Calculated properties

[DFT-r2SCAN] Rh6VO4(PO4)5 (space group Amm2): density = 5.12 g/cm³, energy above competing phases = 14 meV/atom, cohesive energy = 5.13 eV/atom
[DFT-r2SCAN] Co2Fe2Ca (space group I4/mmm): density = 5.80 g/cm³, cohesive energy = 3.97 eV/atom, states at Fermi level = 0.475 per eV per atom
[r²SCAN+rVV10] Be8BaAs2P4 (space group I-4m2): density = 3.54 g/cm³, energy above competing phases = 31 meV/atom, cohesive energy = 4.03 eV/atom
[DFT-r2SCAN] tetragonal PdO (space group P4_2/mmc): density = 8.13 g/cm³, energy above competing phases = -128 meV/atom, cohesive energy = 4.06 eV/atom, states at Fermi level = 0.19 per eV per atom; vs experiment: density = 8.3 g/cm³ (tetragonal, 298 K), cohesive energy = 741 kJ/mol (heats of formation)
[DFT-r2SCAN] VGaO4 (space group Cmcm): density = 4.46 g/cm³, energy above competing phases = -15 meV/atom, cohesive energy = 5.48 eV/atom
[DFT-r2SCAN] ScZr2N3 (space group Immm): density = 6.31 g/cm³, energy above competing phases = 2 meV/atom, cohesive energy = 7.01 eV/atom, states at Fermi level = 0.26 per eV per atom
[DFT-r2SCAN] Tb2O(SeO3)2 (space group P42/ncm): density = 6.66 g/cm³, energy above competing phases = -29 meV/atom
[DFT-r2SCAN] RhAsTe (space group P213): density = 8.50 g/cm³, energy above competing phases = 8 meV/atom, cohesive energy = 4.08 eV/atom; vs experiment: RhAsTe (pyrite-type derivative): density = 8.66 g/cm³ (298 K, X-ray density)